monoclinic Ni2AuAgSn4 (C2/m) was studied in r2SCAN meta-GGA, where its average distance from Ni to its 8 nearest neighbors equals 2.635 Å.

Within MACE-MPA-0 (machine-learned potential), tetragonal Cd4MnS4Se (I-4) is found to have a shear modulus (VRH average) of 14.12 GPa, an E_VRH of 38.68 GPa, an elastic stiffness constant C11 of 65.66 GPa, an elastic stiffness constant C12 of 39.68 GPa, an elastic stiffness constant C13 of 44.50 GPa and an elastic stiffness constant C33 of 57.29 GPa.